| crystal | symmetry | functional | cell volume per atom [Å^3/atom] |
|---|---|---|---|
| ordered HgSe0.75S0.25 | P-43m | LDA | 27.3 |
| ZrSnGe2O8 | P-1 | PBE | 10.4 |